DFT results

SnBaSSe (space group Pmm2)
functional: WC
remark: doubtful
directionally averaged hole effective mass (harmonic mean): 0.160 m₀

TaTiLaO6 (space group P-31c)
functional: r2SCAN meta-GGA
remark: without LO-TO splitting
highest Γ-point phonon frequency: 756 cm^-1